First-principles data

Crystal	Symmetry	Functional	Shear modulus [GPa]	Young's modulus [GPa]	Poisson's ratio σ	Density [g/cc]	B [GPa]	Universal anisotropy factor A<sub>U</sub>
CuPdF4	P21/c	r²SCAN	15.4	41.3	0.34	5.21	40.2	6.2